Calculated properties

When a (100) slab of orthorhombic TlNO₃ (top layer O, then O and NO₂) is calculated with r2SCAN, the position of filled surface states above the valence band edge is 0.12 eV, the bulk CBM minus lowest unoccupied surface-state energy is 0.13 eV and the tensile surface stress τ averaged over in-plane directions is 0.2 N/m. We ran r2SCAN with HSE06 band edges on a Cl dopant on an O site in ZnO [P6₃mc] (2b site (1/3, 2/3, 0.29)) and found that its donor level (+1/0) above Ev is 2.41 eV and its donor level (+1/0) below Ec is 0.03 eV. When PdGeTe4 [Cmc21] is calculated with r2SCAN+rVV10, the basal spacing of the crystal is 7.85 Å and the minimum interlayer atom–atom distance is 3.42 Å. When a (100) slab of V₃Ga₂MgO₈ [C2/m] (top layer MgVO₄, then Ga, from the bulk band edges) is calculated with HSE06, the electron affinity (EA) is 4.07 eV. When a Sc vacancy in ZrIn₃Sc₃Se₈ [R3̄m] is calculated with r2SCAN+rVV10 with HSE06 band edges (remark: further charges may be stable), the acceptor level (0/−1) above Ev is 0.00 eV, the acceptor level (0/−1) below Ec is 0.29 eV, the double acceptor level (−1/−2) above Ev is 0.01 eV, the double acceptor level (−1/−2) below Ec is 0.28 eV, the triple acceptor level (−2/−3) above Ev is 0.03 eV and the triple acceptor level (−2/−3) below Ec is 0.26 eV. When W on Si's site in Si2ON2 [Cmc21] is calculated with r2SCAN with HSE06 band edges, the zero-phonon line for electron capture in charge state +1 is 3.51 eV, the lattice relaxation energy for electron capture by the +1 charge state is 0.90 eV, the avg. phonon energy (e⁻ capture at q = +1) is 108 meV, the lower limit on the Huang–Rhys factor for electron capture by a center of charge +1 is 8.3, the classical nonradiative multiphonon (NMP) barrier for electron capture in charge state +1 is 1.88 eV and the luminescence band maximum for radiative capture of an electron by the defect with charge +1 is 2.61 eV. We ran r2SCAN+rVV10 on a (101) slab of AlCd₂AgTe₄ [I4̄2m] (top layer half a plane of Ag, then Te) and found that its tensile surface stress τ averaged over in-plane directions is 0.0 N/m. We ran r2SCAN on Ti migration by the interstitial mechanism in Sc2O3 [Ia-3] (bixbyite, charge +2, unpaired electrons: 2) and found that its 3D migration barrier is 2.03 eV. We ran r2SCAN+rVV10 with HSE06 band edges on antisite Sn on the Cd sublattice in SnCdAsP [I2₁2₁2₁] (remark: further charges may be stable) and found that its double donor level (+2/+1) above Ev is 0.73 eV, its double donor level (+2/+1) below Ec is 0.02 eV, its donor level (+1/0) above Ev is 0.74 eV and its donor level (+1/0) below Ec is 0.01 eV. We ran r2SCAN on a (001) slab of RuNiSc [Imma] (top layer half a plane of Ni, then Sc) and found that its work function is 3.81 eV. We ran r2SCAN+rVV10 with HSE06 band edges on interstitial Si in SiSe2 [I-42d] (in the growth that favours it most) and found that its defect formation energy at the valence band maximum (q = -2) is 7.09 eV and its defect formation energy at the valence band maximum (q = -3) is 11.02 eV. We ran r2SCAN on Cu₂BaO₂ [I4₁/amd] and found that its calculated lowest direct bandgap is 1.58 eV. When the (100) surface of rock-salt TiN [Fm-3m] (ending in TiN over TiN) is calculated with r2SCAN, the work function is 2.75 eV. When TiN (Fm-3m) is measured, the work function is 3.75 eV. We ran HSE06 on a (110) slab of Cu₃PSe₄ [Pmn2₁] (top layer CuSe, then CuSe and Cu, from the bulk band edges) and found that its E_vac − E_VBM is 5.13 eV. We ran HSE06 on a Ca vacancy in Ca₃AsCl₃ [Pm3̄m] (remark: further charges may be stable) and found that its double acceptor level (−1/−2) above Ev is 1.16 eV and its double acceptor level (−1/−2) below Ec is 1.57 eV. When a (112̄0) slab of Co₃TbB₂ [P6/mmm] (top layer half a plane of Co, then TbCoB₂) is calculated with r2SCAN (remark: 4f moments left out), the Co magnetic moment (topmost sites, within atomic spheres) is 1.38 μB.